DFT results

VPd2NiGe2 [P21/m], (100) surface, 12.4 Å film
functional: DFT-r2SCAN
density of electronic states g(E) within roughly 0.2 eV on either side of the Fermi level: 0.650 states/eV per atom

La4N2O [R-3m], (11-20) surface, 3.6 Å film
functional: DFT-PBEsol
density of electronic states g(E) within roughly 0.2 eV on either side of the Fermi level: 1.266 states/eV per atom

V3Mo [Immm], (010) surface, 12.8 Å film
functional: DFT-PBEsol
density of electronic states g(E) within roughly 0.2 eV on either side of the Fermi level: 1.398 states/eV per atom

Y5AuTe4 [I4/m], (001) surface, 12.1 Å film
functional: HSEsol
remark: doubtful
density of electronic states g(E) within roughly 0.2 eV on either side of the Fermi level: 0.410 states/eV per atom